Computed values

formula & case & functional & remark & Gibbs energy barrier at 80 °C (largest rise from the reactants or any minimum reached first) [kJ/mol] & log10 of the Eyring rate per bond in s⁻¹ (80 °C, 1 mol/L of etchant) \\
\hline
breaking of the Si-O bond in a cluster model of SiO₂, Si(OSiH₃)₂(OH)-OSiH₃, by aqueous H₂O₂ along a pathway that preserves the latter's O-O bond & 3 added explicit waters, c(etchant) = 1 mol/L, along the associative path & ωB97M-V/SMD//B3LYP-D4 & this method missed its lab check; the change with temperature is unreliable & 97.0 & -1.5 \\